Computed values

HfNb2Pd15Si3 [Cmmm, No. 65], +1.6% [010] uniaxial strain by DFT-r2SCAN → first-shell Si bond distance (max.) 2.461 angstrom, average strain perpendicular to the loading direction -0.538 %
Nb2SnVS8 [Pmm2] by DFT (LDA) (remark: doubtful: it includes the strain energy of another functional's geometry) → E_f -0.83 eV per atom
La2Cu2PbSn [P-6m2], +1.6% biaxial strain in the (0001) plane by DFT (LDA) → near-Fermi-level density of states (DOS, window half-width ≈ 0.2 eV) 0.331 states/eV per atom, strain energy E_s 5.379 meV/atom, direction-averaged in-plane stress σ_ip (positive for tension) 2.168 GPa
ScMn2B6 [Immm, No. 71] by SevenNet-l3i5 (machine-learned potential) → atomic volume 8.6 Å^3/atom
MgPbZn2Se2S2 [Cm, No. 8], lattice fixed to that of MgHgZn2Se2S2 by TASK → calculated band-gap energy 1.91 eV
Al7NSb6 [I-4m2, No. 119] by DFT-r2SCAN → electron effective mass 0.30 m₀
CoNi3Al4 [Pmmm, No. 47], ε_biax = +2% in the (100) plane, all other strains zero by DFT-PBEsol → near-Fermi-level density of states (DOS, window half-width ≈ 0.2 eV) 0.502 states/eV per atom, strain energy E_s 9.613 meV/atom, direction-averaged in-plane stress σ_ip (positive for tension) 6.833 GPa
Ta3Ti2W3 [Immm], +0.8% uniaxial strain along [001] by vdW-DF-cx → near-Fermi-level density of states (DOS, window half-width ≈ 0.2 eV) 1.074 states/eV per atom